| crystal | symmetry | method | result |
|---|---|---|---|
| Ti₃Ni₂Rh₂As₄ | Pm | r²SCAN | elastic constant C11 217 GPa; elastic constant C12 115 GPa; elastic constant C13 113 GPa; elastic constant C22 224 GPa; elastic constant C23 135 GPa; elastic constant C33 264 GPa |
| Ba₂MgAsP | Cmc2₁ | r2SCAN+rVV10 | abs(CQ) for As 40.9 MHz; highest-frequency As NQR line 21.0 MHz; electric field gradient Vzz at P 3.51 ×10²¹ V/m²; asymmetry parameter of the electric field gradient at P 0.77 |